Calculated properties

Task: estimate the RPBE result for Zn on a Cu site at the Σ5 (310)[001] symmetric tilt grain boundary of θ-phase CuAl2 (area per solute atom of 0.91 nm²) (remark: not checked against measurements).
Answer: solute binding energy at the most stable site relative to a substitutional site in bulk CuAl2, negative if bound -0.01 eV